Calculated properties

According to r2SCAN, RuCuGa₂ in Cmme has a magnetic moment of 0.00 μB per atom.
According to HSE06, BaAu2GeSe4 in I222 has a magnetic moment of 0.00 μB per atom.
According to r2SCAN+rVV10, SrCuBi in P6₃/mmc has a magnetic moment of 0.00 μB per atom.
At the r2SCAN level, TiAg₃ in P4/nmm shows a magnetic moment of 0.00 μB per atom.
At the r2SCAN level, MgNb₂Ru₃ in P-3m1 shows a magnetic moment of 0.00 μB per atom.
At the r2SCAN+rVV10 level, Ca₃Pd₂Bi₃ in Cmcm shows a magnetic moment of 0.00 μB per atom.
At the r2SCAN level, Pt₂Cu₇ in Cmcm shows a magnetic moment of 0.00 μB per atom.
At the r2SCAN level, NaPt₄S₈ in R-3m shows a magnetic moment of 0.00 μB per atom.
According to r2SCAN, Y₁₇FeZr₆O₃₆ in P1 has a magnetic moment of 0.02 μB per atom.
According to r2SCAN, LuPtP in Pnma has a magnetic moment of 0.00 μB per atom.
At the r2SCAN level, Hf4CN3 in R-3m shows a magnetic moment of 0.00 μB per atom.
According to r2SCAN, farringtonite (magnesium phosphate) has a magnetic moment of 0.00 μB per atom.
At the r2SCAN+U+rVV10 level, Ca₂TaMoO₆ in P2₁/c shows a magnetic moment of 0.00 μB per atom.
According to r2SCAN, Mn2In2O7 in Fd-3m has a magnetic moment of 0.55 μB per atom.
At the r2SCAN level, InSb₂S₄I in C2/m shows a magnetic moment of 0.00 μB per atom.
At the r2SCAN+rVV10 level, K2HgGeTe4 in I-42m shows a magnetic moment of 0.00 μB per atom.